First-principles data

DFT-PBEsol predicts that Tl substituting for In in In2CuMnS4 [I-42m] (1 in 8) has a substitution energy E<sub>sub</sub> of 0.16 eV.
DFT-HSE06 gives Te at the S position (site 2 of 3) in wurtz-stannite Cu<sub>2</sub>CdSiS<sub>4</sub> (sublattice concentration 1/16) a substitution energy E<sub>sub</sub> of 1.21 eV.
DFT-PBEsol predicts that Mn at the Mg position in MgZr<sub>6</sub>Al [P4/mmm] (sublattice concentration 1/4) has a substitution energy E<sub>sub</sub> of 0.72 eV.
PET-OMat-S (machine-learned potential) gives Sb substituting for Al in AlN [Fm-3m] (1 in 27) a substitution energy E<sub>sub</sub> of 7.84 eV.
SevenNet-l3i5 (machine-learned potential) gives Se substituting for O (next to 1 Ir) in Ba2IrO4 [I4/mmm] (1 in 20) a substitution energy E<sub>sub</sub> of 2.50 eV.
BLYP gives Ag at the Cr position in L12-ordered CrPt<sub>3</sub> (sublattice concentration 1/8) (remark: doubtful: it includes the strain energy of another functional's geometry) a substitution energy E<sub>sub</sub> of 1.15 eV.
rVV10 gives Bi at the Se position (next to 1 Sn and 2 Zr) in ZrSnS<sub>2</sub>Se<sub>2</sub> [C2/m] (sublattice concentration 1/8) a substitution energy E<sub>sub</sub> of 0.45 eV.
mBEEF gives Ti substituting for Ta in Ta2NbN3 [P63/mmc] (1 in 16) (remark: doubtful: it includes the strain energy of another functional's geometry) a substitution energy E<sub>sub</sub> of -1.17 eV.
DFT-r2SCAN predicts that Ag at the Pt position in PtPd<sub>2</sub>Ni<sub>9</sub> [P4/mmm] (sublattice concentration 1/4) has a substitution energy E<sub>sub</sub> of 1.31 eV.
BLYP predicts that Bi at the P position in CuPN<sub>2</sub> [I-42d] (sublattice concentration 1/8) (remark: doubtful: it includes the strain energy of another functional's geometry) has a substitution energy E<sub>sub</sub> of 5.71 eV.
TM predicts that Zn at the In position (site 2 of 4) in AuInSn [Cm] (sublattice concentration 1/12) (remark: doubtful: it includes the strain energy of another functional's geometry) has a substitution energy E<sub>sub</sub> of 0.37 eV.
r2SCAN+rVV10+SOC predicts that Pb at the Sb position (3-fold site) in InSb<sub>2</sub>Se<sub>3</sub> [P-3m1] (sublattice concentration 1/12) (remark: doubtful: it includes the strain energy of another functional's geometry) has a substitution energy E<sub>sub</sub> of 0.40 eV.
DFT (LDA) gives Zn at the Co position in B2 cobalt monosilicide (sublattice concentration 1/16) (remark: doubtful) a substitution energy E<sub>sub</sub> of 2.74 eV.
MACE-MPA-0 (machine-learned potential) gives S at the N position (site 4 of 4) in YSc<sub>6</sub>N<sub>7</sub> [Immm] (sublattice concentration 1/14) a substitution energy E<sub>sub</sub> of 0.45 eV.
r2SCAN+rVV10 predicts that Cr substituting for W (next to 6 Te) in W2Mo2STe7 [P3m1] (1 in 6) has a substitution energy E<sub>sub</sub> of 0.36 eV.
r2SCAN+D3(BJ) gives S substituting for O (site 2 of 3) in NaGeSbO5 [C2/c] (1 in 20) (remark: doubtful: it includes the strain energy of another functional's geometry) a substitution energy E<sub>sub</sub> of 3.11 eV.
r2SCAN+D3(BJ)-ATM predicts that Ca at the Sr position in Sr<sub>2</sub>WAgO<sub>6</sub> [C2/m] (sublattice concentration 1/6) has a substitution energy E<sub>sub</sub> of 0.11 eV.
SevenNet-0 (machine-learned potential) gives Mn at the Fe position (8-fold site) in ordered Fe<sub>3</sub>Sn<sub>0.5</sub>Si<sub>0.5</sub> [P4/mmm] (sublattice concentration 1/24) (remark: doubtful: it relaxed to a cell whose proportions differ from the given one's by over 8%) a substitution energy E<sub>sub</sub> of -0.07 eV.
DFT-HSE06 predicts that La at the Ba position (14-fold site) in Ba<sub>4</sub>SrInAl<sub>5</sub> [P-6m2] (sublattice concentration 1/12) (remark: doubtful: it includes the strain energy of another functional's geometry) has a substitution energy E<sub>sub</sub> of -0.53 eV.
DFT-HSE06 predicts that Zr substituting for Sc in Cs2ScCl5 [P4/mmm] (1 in 4) (remark: doubtful: it includes the strain energy of another functional's geometry) has a substitution energy E<sub>sub</sub> of 1.95 eV.
DFT-r2SCAN gives N substituting for O (site 1 of 2) in Li2H4O2BrI [Pmm2] (1 in 8) a substitution energy E<sub>sub</sub> of 4.37 eV.
DFT-PBEsol gives Pb at the Sb position in a sheet of GeSbTe<sub>3</sub> (sublattice concentration 1/8) a substitution energy E<sub>sub</sub> of 0.09 eV.
PET-MAD-S 1.6 (machine-learned potential) gives Cl at the S position (next to 3 Mo) in TaMoS<sub>4</sub> [P-6m2] (sublattice concentration 1/16) (remark: doubtful: it includes the strain energy of another functional's geometry) a substitution energy E<sub>sub</sub> of 0.49 eV.
DFT (LDA) gives Zr substituting for Y in YInGeS4 [P21] (1 in 4) (remark: doubtful: it includes the strain energy of another functional's geometry) a substitution energy E<sub>sub</sub> of 1.87 eV.